First-principles data

1. Zr₂Ti₄MoN₇ (P-1, no. 2), V_{N}× (next to 1 Mo, 4 Ti and 1 Zr), 42-atom cell: LDA (remark: doubtful: the cells may differ in a second way, such as a distortion that only some of them made, so their differences needn't come from the stated change) average DOS within approximately ±0.4 eV of the Fermi level 0.413 states/eV per atom
2. V₅P₃ (P6₃/mcm, no. 193), neutral interstitial vanadium, 32-atom cell: HSEsol average DOS within approximately ±0.4 eV of the Fermi level 0.555 states/eV per atom
3. Ti4Mo2CoNi (I4/mmm): r²SCAN average DOS within approximately ±0.4 eV of the Fermi level 0.892 states/eV per atom, alloy formation enthalpy from the P4/mmm parent compounds Ti₂MoNi and Ti₂MoCo 26.19 meV per atom
4. WPd₇ (I4/mmm, no. 139), Au_{Pd} (next to 8 Pd and 4 W), 1 in 28: TM average DOS within approximately ±0.4 eV of the Fermi level 0.860 states/eV per atom
5. ScZrPd₄Ga₂ (P-6m2, no. 187), V_{Zr}×, 32-atom cell: HSE06 average DOS within approximately ±0.4 eV of the Fermi level 0.465 states/eV per atom
6. ordered FeS₀.₅Se₀.₅ (P4mm, no. 99): HSE06+D3(BJ) average DOS within approximately ±0.4 eV of the Fermi level 0.284 states/eV per atom
7. TiCoGe (P31m, no. 157), Pd_{Ge} (next to 3 Co and 6 Ti), 1 in 9: r²SCAN (remark: doubtful) average DOS within approximately ±0.4 eV of the Fermi level 0.534 states/eV per atom
8. MgNbGa₂ (P4/mmm, no. 123): SOGGA average DOS within approximately ±0.4 eV of the Fermi level 0.568 states/eV per atom
9. Ti₂PtPdGa₂ (P-6m2, no. 187), Hg_{Ga} (next to 3 Pd, 2 Pt and 6 Ti), 12.5% Hg: PBEsol average DOS within approximately ±0.4 eV of the Fermi level 0.645 states/eV per atom
10. FeZnSn2O6 (R3), neutral Fe vacancy, 40-atom cell: PBEsol average DOS within approximately ±0.4 eV of the Fermi level 0.255 states/eV per atom, spin polarization near the Fermi level -97.81 %, net spin magnetization integrated over the cell 14.03 μB, largest on-site spin moment 3.714 μB
11. BaNbAs (P4/nmm, no. 129), Baᵢ×, 48-atom cell: PBEsol average DOS within approximately ±0.4 eV of the Fermi level 0.526 states/eV per atom
12. La2PdCu3Ge4 (P-4m2), neutral Cu vacancy (5-fold site), 30-atom cell: r2SCAN+SOC average DOS within approximately ±0.4 eV of the Fermi level 0.439 states/eV per atom
13. ordered LaAs₀.₅Sb₀.₅ (R-3m, no. 166), P_{As}, 1 in 7: r²SCAN (remark: doubtful: the average over energy may be far from the value at the Fermi level itself, and can even change the other way) average DOS within approximately ±0.4 eV of the Fermi level 0.125 states/eV per atom
14. Ti₂GeN (R-3m, no. 166), Ga_{Ge}, 1 in 7: HSE06 average DOS within approximately ±0.4 eV of the Fermi level 0.462 states/eV per atom
15. Hf₄CuSi (P4/mcc, no. 124), V_{Hf}×, 24-atom cell: HSE06 average DOS within approximately ±0.4 eV of the Fermi level 0.725 states/eV per atom
16. BaLaAl₂O₆ (Fm-3m, no. 225), V_{O}×, 40-atom cell: PBEsol average DOS within approximately ±0.4 eV of the Fermi level 0.499 states/eV per atom
17. Ru₂B₃ (P6₃/mmc, no. 194): PBEsol average DOS within approximately ±0.4 eV of the Fermi level 0.208 states/eV per atom
18. TiVNi2Si2Ge2 (Fmmm): LDA average DOS within approximately ±0.4 eV of the Fermi level 0.641 states/eV per atom
19. Hf2CrSi2 (P4/mbm), W substituting for Cr, 1 in 6: HSE06 average DOS within approximately ±0.4 eV of the Fermi level 0.298 states/eV per atom
20. Sr₄RhAu (P4/mmm, no. 123): BLYP average DOS within approximately ±0.4 eV of the Fermi level 0.456 states/eV per atom
21. La₃Au₈In₃ (C2/m, no. 12): HSE06 average DOS within approximately ±0.4 eV of the Fermi level 0.434 states/eV per atom
22. Zr₂InN (P6₃/mmc, no. 194), Cd_{In}, 1 in 8: r2SCAN+SOC average DOS within approximately ±0.4 eV of the Fermi level 0.390 states/eV per atom
23. Sc₂SbTe (R3m, no. 160), V_{Te}×, 28-atom cell: PBEsol average DOS within approximately ±0.4 eV of the Fermi level 0.646 states/eV per atom
24. Mo₄C₃ (R3m, no. 160), V_{Mo}× (site 2 of 4), 28-atom cell: HSE06 (remark: doubtful: the average over energy may be far from the value at the Fermi level itself, and can even change the other way) average DOS within approximately ±0.4 eV of the Fermi level 0.337 states/eV per atom
25. Ti₈TaW₂₇ (P3m1, no. 156): OFR2 average DOS within approximately ±0.4 eV of the Fermi level 0.751 states/eV per atom
26. PtAg₈ (I4/mmm, no. 139), Li_{Ag} (next to 10 Ag and 2 Pt), 1 in 24: HSE06 average DOS within approximately ±0.4 eV of the Fermi level 0.190 states/eV per atom
27. PdAl2 (Fm-3m), Pt substituting for Al, 1 in 32: PBEsol (remark: doubtful) average DOS within approximately ±0.4 eV of the Fermi level 0.375 states/eV per atom
28. CaIrPtSi2 (P4/nmm), neutral Si interstitial, 30-atom cell: HSE06 average DOS within approximately ±0.4 eV of the Fermi level 0.233 states/eV per atom
29. FeSi2 (P4/mmm), Re substituting for Fe, 1 in 8: AM05 average DOS within approximately ±0.4 eV of the Fermi level 0.345 states/eV per atom
30. Mg₄AuCu (I422, no. 97), Ag_{Cu}, 1 in 4: r2SCAN+rVV10 average DOS within approximately ±0.4 eV of the Fermi level 0.334 states/eV per atom
31. Sc₃Rh₂Ag (P4/mmm, no. 123), V_{Rh}×, 24-atom cell: r²SCAN average DOS within approximately ±0.4 eV of the Fermi level 0.667 states/eV per atom
32. SrNiCuGa (R3m, no. 160), Zn_{Cu}, 1 in 8: HSE06 average DOS within approximately ±0.4 eV of the Fermi level 0.425 states/eV per atom